| compound | system | functional | remark | O 1s binding energy shift in the initial-state approximation, relative to the O mean in the pristine film [eV] | defect-induced initial-state shift in the O 1s binding energy of the same atom [eV] |
|---|---|---|---|---|---|
| InGaZnO₄ in the amorphous phase | O atom (bonded to 2 In, 1 Ga and 1 Zn; 2.91 Å from the defect) at an O vacancy (charge 0; the missing O was bonded to 2 In and 1 Zn; nearest metals In at 1.7 Å, In at 2.0 Å, Zn at 2.6 Å, Ga at 3.4 Å and Ga at 3.7 Å) | DFT-r2SCAN | not checked against measurements; a learned potential made the glass; with the core hole its sign may differ | 0.44 | 0.28 |